First-principles data

Calculations on the reaction Al(EtCp)Cl2* → Al(EtCp)Cl* + Cl* on Al-terminated NiAl(100) with rev-vdW-DF2 yield a r(Al···Cl) of the scissile bond in the transition structure of 3.11 Å, a transition-state imaginary-mode wavenumber with immobile slab atoms, sign dropped of 75 cm-1 and a ΔZPE‡ (forward) of -0.04 eV.